We ran r2SCAN on Mg₃Ag₂Ga₄Al₂ (No. 164) and found that its reflectance (450 nm) is 70 %, its reflectance (550 nm) is 71 %, its reflectance (633 nm) is 68 % and its reflectance (650 nm) is 67 %.